Calculated properties

* the gas-phase ligand exchange RhCl(PF3)2 + SiH(CH3)3 → RhH(PF3)2 + SiCl(CH3)3: ωB97M-V on a saddle from the learned potential OrbMol-v2 (remark: not checked against measurements; DFT didn't confirm this saddle) Eel(TS) − Eel(separated reactants) for singlet step 1 of 2 -103.4 kJ mol⁻¹
* adsorbed CH on tetragonal WSi2(112) (Si termination, Si precoverage 14.5 nm⁻²), 1.24 nm² cell: rev-vdW-DF2 (remark: the search may have missed a lower arrangement of the layer) net charge of the adsorbed species by Bader analysis -1.91 e, adsorption-induced work function change -0.14 eV, highest adsorbate normal-mode frequency (harmonic approximation) 2910 cm⁻¹
* monoclinic HfO2 [#14], pair made of an oxygen vacancy and a sulfur atom occupying an oxygen lattice site, on the O site with 3 Hf neighbours at a mean 2.08 Å and the O site with 3 Hf neighbours at a mean 2.08 Å, net spin 1 μB at charge +3 and 0 μB at charge +2, in a metastable form at charge +2: HISS (remark: it has rearranged away from the named sites; one charge is never the lowest (negative U); such values missed their lab check) classical (Franck-Condon) emission energy for radiative electron capture at charge +3 3.60 eV, vertical optical ionization energy, electron to the conduction band, initial charge state +2 6.12 eV
* amorphous In-Ga-Zn oxide (In:Ga:Zn = 3:1:1), O atom (bonded to 2 In and 1 Ga; to 2 In, 1 Ga and 1 Zn without the defect; 1.80 Å from the defect) at an O vacancy (charge +2; the missing O was bonded to 2 In and 1 Ga; nearest metals Ga at 1.8 Å, In at 2.0 Å, In at 2.5 Å, In at 3.4 Å and Zn at 3.5 Å): HSE06 on r2SCAN geometries (remark: such values missed their lab check; a learned potential made the glass; includes a lasting rearrangement of the glass) electric quadrupole coupling constant C_Q of the O-17 nucleus 5.98 MHz
* homogeneous gas reaction in which Sn(CH3)2Cl2 and Al(CH3)3 swap ligands to yield Sn(CH3)3Cl and Al(CH3)2Cl: ωB97X-D3(BJ) length of the newly formed Sn–C bond in the first product 2.12 angstrom, Mayer bond order of the new Sn-C bond in the first product 1.05, Hirshfeld stockholder charge on the first product's tin atom 0.54 e, d(Al–Cl) of the new bond in the second product 2.11 angstrom, Mayer bond order of the new Al-Cl bond in the second product 1.14, Hirshfeld atomic charge of Al in the second reaction product 0.58 e
* V2AlC [#194], MAX-phase structure, in shear on (0001) along [1-100], other stresses relaxed: DFT-r2SCAN minimum V–Al distance at maximum stress among atoms that are neighbors in the unstrained crystal 2.63 angstrom, longest V-Al distance at maximum stress among pairs that are neighbours in the undeformed lattice 3.09 angstrom, minimum V–C distance at maximum stress among atoms that are neighbors in the unstrained crystal 1.96 angstrom, longest V-C distance at maximum stress among pairs that are neighbours in the undeformed lattice 2.05 angstrom, shortest interatomic distance d(Al–Al) at the highest stress for pairs that were neighbours before straining 2.87 angstrom, maximum Al-Al distance at maximum stress among pairs that are neighbors at zero strain 2.89 angstrom
* monoclinic ZrO2, pair made of an oxygen vacancy and a germanium atom occupying a zirconium lattice site, charge -1, spin 1/2, on the O site with 3 Zr at a mean 2.09 Å, about C1 symmetry, nucleus: O with 3 Zr at 2.08 to 2.16 Å, 2.97 Å from the atom with the most spin: r2SCAN on HSE06 geometries (remark: in a test radical the isotropic part was over 25% off the all-electron value) ¹⁷O A_iso -9.51 MHz, electron–nuclear dipolar coupling constant T for ¹⁷O (A∥ = A_iso + 2T) -1.40 MHz
* amorphous indium zinc oxide with an atomic In:Zn ratio of 1:1, In atom (bonded to 6 O; to 5 O without the defect; 3.76 Å from the defect) at an O vacancy holding one H (charge -1; as H on metal; the missing O was bonded to 3 In; nearest metals In at 2.1 Å, In at 2.2 Å, In at 2.3 Å, Zn at 3.1 Å and Zn at 3.2 Å): HSE06 on r2SCAN geometries (remark: such values missed their lab check, which had only other elements; a learned potential made the glass; it may ionize in a larger cell; metals trap two of the electrons, and in HSE06 such forms are almost never as stable as charge +1) quadrupole coupling constant C_Q of ¹¹⁵In -367 MHz
* amorphous In-Ga-Zn oxide (In:Ga:Zn = 2:1:2), O atom (bonded to 2 In and 1 Ga; 2.85 Å from the defect) at interstitial H (charge -1; as a hydroxyl; nearest metals Zn at 2.6 Å, In at 2.6 Å, In at 2.9 Å, In at 2.9 Å and In at 3.0 Å): DFT-r2SCAN (remark: such values missed their lab check; a learned potential made the glass; it may ionize in a larger cell; metals trap two of the electrons, and in HSE06 such forms are almost never as stable as charge +1) electric quadrupole coupling constant C_Q of the O-17 nucleus 4.59 MHz, quadrupolar asymmetry parameter ηQ 0.46
* Ru [P63/mmc], ordered alloy with Se on 1 of 16 Ru sites, neutral Ru15Se cell of symmetry Pm, in tension along [0001], other stresses relaxed: DFT-r2SCAN (remark: run without spin, though a magnetic state lies lower at the highest stress; the cell distorts with no load, and only one orientation of that was followed) E_strain at tensile strain ε = 1% 1.7 meV/atom, E_strain at tensile strain ε = 2.5% 10.7 meV/atom, E_strain at tensile strain ε = 5% 41.5 meV/atom, E_strain at tensile strain ε = 7.5% 88.2 meV/atom, E_strain at tensile strain ε = 8.8% 115.8 meV/atom, E_strain at tensile strain ε = 10% 144.9 meV/atom
* gas-phase dissociative ionization e⁻ + SnCl3(hfac) → SnCl2(hfac)⁺ + Cl + 2 e⁻, hfac: hexafluoroacetylacetonato: B2GP-PLYP-D3(BJ)//ωB97X-D3(BJ) (remark: not checked against measurements) thermodynamic threshold (T = 0 K) 10.87 eV
* OH/H-terminated Si(100)-(2×1) (one of each per dimer, all OH on the same side of the dimer row), Br atom (bonded to Ti; one of 4 alike) of intact adsorbed TiBr4, coverage 0.85 per nm²: PBEsol ΔSCF on r2SCAN+rVV10 geometries (remark: not checked against measurements; the surface is metastable, as it has a lower form; less sure, as electrons probably drifted into a level that the hole pulls down) Br 3d5/2 XPS chemical shift referenced to the Br atom bonded to Ti in the free TiBr4 molecule -2.31 eV
* step in which surface-bound Al(CH3CH(CH2)CH3)2 and RuF5 react to leave Al(CH3CH(CH2)CH3)2F and RuF4 bound to the (110) face of RuAl terminated by aluminum and ruthenium: rev-vdW-DF2 TS Ru···F distance (bond cleavage) 2.33 angstrom, TS Al···F distance (bond formation) 2.53 angstrom, TS imaginary mode frequency with a frozen slab (absolute value) 122 cm⁻¹, net Bader charge of the adsorbate at the transition state -1.80 e, ZPE(TS) − ZPE(reactant state) -0.03 eV
* AlN(0001) slab with its topmost Al atoms present as 75% Al–OH and 25% Al–H2O, band of the Al-O stretch of OH2 bonded to Al (mixed with the motion of the slab's own bonds; 3 modes per cell), 1.0 nm² cell: r2SCAN+rVV10 (remark: the slab has an unscreened polarization field; noisy force constants) intensity-weighted average harmonic wavenumber 603 cm⁻¹, vibrational wavenumber in the harmonic approximation with hydrogen exchanged for deuterium 592 cm⁻¹
* hydroxylated w-ZnO(0001) with a bridging OH coverage of 5.6 nm⁻², surface O atom (bonded to 2 Zn, and to Sn of the adsorbate; 0.2 Å above the adsorbate-free surface's top heavy atom) beside the adsorbed product of the step O-H* + Sn(iPr)(NMe2)3 → O-Sn(iPr)(NMe2)2* + HNMe2, coverage 0.92 per nm²: r2SCAN+rVV10 (remark: the slab has an unscreened polarization field; the product may have lower forms) minimum O–Zn bond length 2.00 angstrom, maximum O–Zn bond length 2.26 angstrom, r(O_surf–Sn_ads) 1.98 angstrom
* pristine (111) facet of bixbyite-phase Y2O3, etch step CH3F(g) → CH3 (on 1 O) + F (on 3 Y) (CH3F breaking its C-F bond), 1.94 nm² cell: r2SCAN+rVV10 change in outward dipole moment per cell from the initial surface to the adsorbed products 0.15 e Å
* Ge-I, iridium at a substitutional site, neutral, 1 unpaired electron: DFT-HSE06 (remark: from a small supercell, whose images affect the defect strongly) Ir–Ge distance to the 4 nearest Ge neighbors 2.38 angstrom, force constant k of the Ir–Ge stretch (4 nearest Ge atoms) 10.1 eV/Å²
* acid hydrolysis of the Si–O bond in the SiO2 cluster model SiF3-OSiH3 by aqueous H3O⁺, 4 further explicit waters, etchant at 1 mol/L, associative path: LC-ωPBE-D3(BJ)/SMD//B3LYP-D4 (remark: this method missed its lab check; probably too high, as the hydronium must stay beside the bond) G(reactant complex) − G(separated reactants) at 25 °C 28.8 kJ mol⁻¹, activation free energy from the separated reactants to the first transition state (Si–O bond formation) at 25 °C 40.0 kJ mol⁻¹, Gibbs free energy at 25 °C of adduct intermediate Int1 referenced to the infinitely separated reactants 34.6 kJ mol⁻¹, TS2 free energy vs. free reactants (2 H transfers, 25 °C) 51.5 kJ mol⁻¹, relative Gibbs energy of the adduct INT2 (25 °C, separated reactants as zero) 38.0 kJ mol⁻¹, ΔG(TS3, Si–O cleavage) vs. separated reactants at 25 °C 53.7 kJ mol⁻¹
* amorphous InGaZnO4 generated with a cooling rate of 270 K/ps, O atom (of a hydroxyl; neighbours Zn at 2.04 Å (which has 5 O), In at 2.22 Å (6 O); H at 0.972 Å; 0.97 Å from the defect) at interstitial H (charge +1; as a hydroxyl; nearest metals Zn at 2.5 Å, Ga at 2.6 Å, In at 2.6 Å, Zn at 2.9 Å and In at 3.1 Å), 1 eV broadening, energy scale calibrated to ZnO's measured peak: r2SCAN with half a core hole (remark: not checked against measurements; a learned potential made the glass) O K-edge σ_abs at peak 1 of 3 1.09 Mb, O K-edge XAS peak cross-section (peak 2 of 3) 1.10 Mb, maximum cross-section of the 3rd of 3 peaks in the O K-edge absorption spectrum 0.47 Mb
* amorphous In-Ga-Zn oxide (In:Ga:Zn = 3:2:1), O atom (bonded to 2 In and 1 Ga; 3.09 Å from the defect) at an O vacancy holding two H (charge +2; as one H on metal and a hydroxyl; the missing O was bonded to 2 In and 1 Ga; nearest metals In at 2.0 Å, In at 2.1 Å, Ga at 2.8 Å, Ga at 3.0 Å and Ga at 3.4 Å): DFT-r2SCAN (remark: such values missed their lab check; a learned potential made the glass) electric quadrupole coupling constant C_Q of the O-17 nucleus 4.76 MHz, quadrupolar asymmetry parameter ηQ 0.31
* TiAl [#123], L10 structure, in uniaxial strain normal to (100), lateral lattice held: DFT-r2SCAN (remark: run without spin, though a magnetic state lies lower at the highest stress) E_strain at tensile strain ε = 1.2% 1.4 meV/atom, E_strain at tensile strain ε = 3% 8.4 meV/atom, E_strain at tensile strain ε = 6% 32.4 meV/atom, E_strain at tensile strain ε = 9% 69.9 meV/atom, E_strain at tensile strain ε = 12% 119.0 meV/atom, E_strain at tensile strain ε = 15% 177.3 meV/atom
* I elimination from adsorbed SiF2I to adsorbed SiF2 on Si-terminated ZrSi2(021) (lattice axes c < a < b): optB88-vdW//rev-vdW-DF2 (remark: the same calculation in rev-vdW-DF2 missed its lab check) reaction barrier measured from the adsorbed reactant 0.29 eV
* Si–O bond scission by H2F3⁻(aq) in the As-doped oxide cluster model Si(OH)3-OAs(OH)2, 3 further explicit waters, etchant at 1 mol/L, associative path: ωB97M-V/SMD//B3LYP-D4 (remark: this method missed its lab check) ΔEel(separated reactants → reactant complex) -65.6 kJ mol⁻¹, electronic energy of the first saddle point (Si–F bond making with H transfer) relative to the separated-reactant asymptote -20.3 kJ mol⁻¹, electronic energy of intermediate 1 (adduct) referenced to the infinitely separated reactants -59.4 kJ mol⁻¹, ΔE_elec of the H-transfer transition state TS2 vs. separated reactants -43.4 kJ mol⁻¹, electronic energy ΔE of intermediate 2 (adduct) referenced to the free reactants -61.9 kJ mol⁻¹, electronic energy of the third transition state (Si–O bond breaking with hydrogen transfer) with respect to the isolated reactants -54.1 kJ mol⁻¹
* a Ge dangling bond (backed by two Ge and one O) near the interface of Al2O3 on Ge(001), 0.3 Å into the Ge from interface 2, the lower (001) face of Ge against Al2O3, total charge 0, reaction: Ge-H + H′2 → Ge-H′ + HH′: DFT-HSE06 (remark: one path at one site in one model; not checked against measurements) E(initial) w.r.t. isolated passivated site (q = 0) + gas-phase H2 0.36 eV, energy of the final configuration relative to an isolated uncharged passivated centre and one H2 molecule in vacuum 0.36 eV